Simulation summary

At the HSE06 level, neutral antisite zinc on the hafnium sublattice (ZnHf) in HfPd<sub>5</sub>Zn (space group P4/mmm, No. 123) (28 atoms per supercell, pure elements as reference) (remark: doubtful: it includes the strain energy of another functional's geometry) shows an E<sub>form</sub> of 2.7 eV. At the PBEsol level, CsNa2TaSeS3 (space group Cm) shows a formation energy of -1.1 eV/atom. At the r2SCAN+SOC level, a substitutional nickel impurity at the copper site (NiCu) in Zr<sub>2</sub>CuTe<sub>4</sub> (space group I4<sub>1</sub>/amd, No. 141) (substituted fraction x = 1/4) shows a mean density of states in a window of roughly ±0.4 eV centred on E<sub>F</sub> of 0.488 states/eV per atom. According to HSE06, a TaW<sub>5</sub>Mo<sub>6</sub>(001) slab (space group Immm, No. 71) (thickness t = 6.7 Å) has a work function of 4.9 eV.